Q: What does transition-state theory on HSE06-D3(BJ)//r2SCAN+rVV10 give for the etch step (*C)2(*CH)CH + H(g) → (*C)(*CH)CH2 + *C• (H• breaking the C-C back bond) on diamond(100)-(2×1) surface whose dimer atoms each carry one H (A = 1.01 nm² per surface cell) (remark: this method missed its lab check on barriers; semilocal DFT tends to lower or remove radicals' barriers)?
A: The log10 of the reaction rate per free site (s⁻¹) from the gas at 1 Torr and 25 °C is -24.6, the log10 of the reaction rate per free site (s⁻¹) from the gas at 1 Torr and 250 °C is -11.9 and the log10 of the reaction rate per free site (s⁻¹) from the gas at 1 Torr and 600 °C is -5.2.

Q: What does HISS give for a silicon monovacancy near the interface of Si$_{2}$N$_{2}$O with the (001) face of silicon (3.5 Å into Si from interface 1, 4-fold Si-coordinated site) (remark: one site in one model; a nearby site is lower; a lower state of another sort isn't counted; a broken-symmetry spin state; the same calculation in HSE06 missed its lab check)?
A: The effective correlation energy U for defect charge q = +1 is 0.33 eV, the effective correlation energy U for defect charge q = 0 is 0.93 eV, the effective correlation energy U for defect charge q = -1 is 0.41 eV and the effective correlation energy U for defect charge q = -2 is 0.52 eV.

Task: estimate the r2SCAN with a full core hole result for an O atom (neighbours Ga at 1.92 Å (which has 3 O), In at 2.19 Å (6 O), In at 2.21 Å (5 O), In at 2.42 Å (6 O); 2.7 Å from the defect) at an O vacancy (charge 0; the missing O was bonded to 2 In and 2 Ga; nearest metals Ga at 1.6 Å, Ga at 1.7 Å, In at 2.6 Å, In at 2.8 Å and Ga at 3.4 Å) in amorphous In-Ga-O with In:Ga = 2:1 (broadening = 1 eV, energy calibrated to expt. ZnO peak) (remark: such values missed their lab check; a learned potential made the glass; includes a lasting rearrangement of the glass).
Answer: O K-edge onset energy (σ = 0.25 Mb) 531.60 eV, O K-edge XAS centroid (528–548 eV) 538.43 eV, O K-edge XANES peak energy (peak 1 of 4) 533.8 eV, O K-edge XAS peak position (peak 2 of 4) 539.3 eV, position of the 3rd of 4 oxygen K-edge X-ray absorption peaks 542.2 eV and oxygen K-edge absorption peak energy (4th of 4 peaks) 546.9 eV

Task: estimate the DD-PBE0 on HSE06 geometries result for a nearest-neighbor $\mathrm{As_{Ge}}$–$\mathrm{V_{Ge}}$ pair in rutile germanium(IV) oxide (charge -2, spin 1/2, about C1 symmetry, nucleus: O with 2 Ge at 1.77 Å, 2.78 Å from the atom with the most spin).
Answer: ¹⁷O hyperfine coupling (A$_{xx}$ + A$_{yy}$ + A$_{zz}$)/3 -5.69 MHz, anisotropic ¹⁷O hyperfine coupling constant b (A∥ = a + 2b) -2.69 MHz and N↑ − N↓ in the atom's Voronoi cell 0.014 electrons

Task: estimate the ωB97X-D3(BJ) result for the gas-phase protolysis Cu(P(CH3)3)Cp + N2H4 → Cu(P(CH3)3)(NH2NH) + CpH.
Answer: reacting Cu-C bond length in reactant 1 2.22 Å, MBO of the reacting Cu–C bond in reactant 1 1.34, Cu Hirshfeld charge (first reactant) 0.28 e, H–N bond length (reacting bond, second reactant) 1.02 Å and H–N Mayer bond order in the second reactant (reacting bond) 0.99

Task: estimate the DFT (r2SCAN) result for Bi diffusing by the vacancy mechanism in orthorhombic zirconium disilicide (ZrSi$_{2}$) (space group Cmcm) (replacing Si, paired with a vacancy on the Si sublattice, axis lengths c < a < b).
Answer: QTAIM charge of Bi in the ground-state configuration -0.38 e, m_Bi, lowest-energy state 0 μ_B, ΔV$_{rel}$ (ground state) 9.2 Å3, shortest Bi-Si distance in the lowest-energy state 2.79 Å and shortest Bi-Zr distance in the lowest-energy state 2.85 Å

Q: What does optB88-vdW//rev-vdW-DF2 give for Si$_{3}$H$_{8}$* → SiH$_{3}$SiH$_{2}$SiH$_{2}$* + H* on Ru/Si-terminated CsCl-type RuSi(110) with 14.4 Si/nm² preadsorbed (lateral cell area: 0.97 nm²) (remark: not checked against measurements; the surface itself rearranges)?
A: The reaction energy at infinite separation of the adsorbed species is -0.59 eV.

Q: What does DFT (r2SCAN) give for a nearest-neighbor $\mathrm{Al_{Si}}$–$\mathrm{S_{O}}$ pair in quartz (silicon(IV) oxide) (space group P3$_{2}$21) (charge +3, atom: Al with 4 O at 1.65 to 1.89 Å, part of the defect)?
A: The Al Bader charge q (ground state) is 2.49 e.